Simulation summary

compound  space group  case  theory  remark  result
V4N  Pm-3m, No. 221  -  HSE06  -  calculated bandgap 0.00 eV
YMg6Ca  P-6m2, No. 187  neutral Mg monovacancy (site 2 of 2), 48-atom supercell, elemental reference states  AM05  doubtful: it includes the strain energy of another functional's geometry  energy of formation 1.14 eV
monoclinic As2Te3  -  substitutional Au on the As site (6-fold site), 1-in-12 replacement  r²SCAN+rVV10  -  ΔE_sub 0.62 eV
AcLiSbH  P3m1, No. 156  neutral Sb monovacancy, calculated in a cell of 32 atoms  HSE06  -  calculated largest gap near E_F 0.949 eV; calculated gap between the highest occupied and lowest unoccupied levels 0.000 eV
Au4Co16TiSc3  P-43m, No. 215  -  PBEsol  -  DOS near E_F (about ±0.4 eV) 1.235 states/eV per atom; spin polarisation of the electronic states near the Fermi level -67.76 %; largest local spin magnetic moment μ_spin 1.492 μB; mixing energy relative to TiCo4Au and ScCo4Au in the F-43m structure 0.924 meV atom⁻¹
Pd4Ca3SrP4  Pmm2, No. 25  -  PBEsol  doubtful: the cell's symmetry or starting geometry may have kept it from a lower structure  G_H 34.57 GPa; polycrystalline Young's modulus (Hill) 91.47 GPa
(111) Mn8N surface  Fm-3m, No. 225  t_film = 4.1 Å  PBEsol+DMFT  -  highest long-lived on-site d-electron moment in the paramagnetic (PM) phase 1.113 μB; largest equal-time local magnetic moment of any d shell 2.470 μB; quasiparticle mass enhancement 2.382
(110) XA-type CoFe2Si surface  -  t_film = 3.9 Å  r²SCAN  -  net magnetic moment μ 1.80 μB per atom